Computed values

formula, theory, remark, 0 K thermochemical threshold energy [eV]
the gas-phase dissociative electron attachment e⁻ + BiH2 → BiH + H⁻, PBE0-D3(BJ)//ωB97X-D3(BJ), not checked against measurements, 1.52